{"formula": "C2H6 adsorbed on fluorinated α-Al2O3(0001), with 15.3 bridging F per nm²", "case": "coverage 0.73 per nm², intact", "xc": "HSE06-D3//r²SCAN+rVV10", "remark": "not checked against measurements", "adsorption energy, defined as E(adsorbate/surface) − E(surface) − E(free adsorbate) [eV]": -0.21}
{"formula": "CF2 adsorbed on amorphous SiO2 with 4.1 OH per nm²", "case": "coverage 0.69 per nm², intact", "xc": "ωB97M-V//r²SCAN+rVV10", "remark": "the same calculation in r2SCAN+rVV10 missed its lab check; one small patch, and a learned potential made the glass; the surface is metastable, as it has a lower form; at best metastable, as a reacted form is lower in r2SCAN+rVV10", "adsorption energy, defined as E(adsorbate/surface) − E(surface) − E(free adsorbate) [eV]": -0.48}
{"formula": "MoO2Cl2 on the fully Si–H terminated Si(111) surface", "case": "coverage 0.87 per nm², intact", "xc": "RPA+rSE@PBEsol//r²SCAN+rVV10", "remark": "not checked against measurements; at best metastable, as a reacted form is lower in r2SCAN+rVV10", "adsorption energy, defined as E(adsorbate/surface) − E(surface) − E(free adsorbate) [eV]": -0.34}
{"formula": "MoBr4 adsorbed on Mo(110) precovered with 23.2 B per nm²", "case": "1.12 nm² cell", "xc": "RPBE//rev-vdW-DF2", "remark": "the same calculation in rev-vdW-DF2 missed its lab check on clean surfaces", "energy of adsorption (negative = exothermic) [eV]": 0.41}
{"formula": "adsorbed CF3 on amorphous HfO2 at an OH coverage of 6.7 groups per nm²", "case": "coverage 0.84 per nm², intact", "xc": "r²SCAN+rVV10", "remark": "not checked against measurements; one small patch, and a learned potential made the glass", "adsorption energy, defined as E(adsorbate/surface) − E(surface) − E(free adsorbate) [eV]": -0.56}
{"formula": "CO2 adsorbed on Ru(0001) precovered with 11.8 O per nm²", "case": "1.02 nm² cell", "xc": "RPBE//rev-vdW-DF2", "remark": "the same calculation in rev-vdW-DF2 missed its lab check on clean surfaces", "energy of adsorption (negative = exothermic) [eV]": 0.09}
{"formula": "Hf(NMe2)4 adsorbed on β-Si3N4(0001) with 6.0 OH and 6.0 NH per nm²", "case": "coverage 0.67 per nm², intact", "xc": "r²SCAN+rVV10", "remark": "not checked against measurements; the surface is metastable, as it has a lower form; at best metastable, as a reacted form is lower in r2SCAN+rVV10", "adsorption energy, defined as E(adsorbate/surface) − E(surface) − E(free adsorbate) [eV]": -1.04}
{"formula": "H2 adsorbed on silicon-terminated CoSi2(111) after deposition of 16.1 at./nm² of silicon", "case": "1.12 nm² cell", "xc": "optB88-vdW//rev-vdW-DF2", "remark": "the same calculation in rev-vdW-DF2 missed its lab check on clean surfaces", "energy of adsorption (negative = exothermic) [eV]": -0.05, "ΔΔE_ads vs. clean surface (positive = weaker binding) [eV]": 0.01}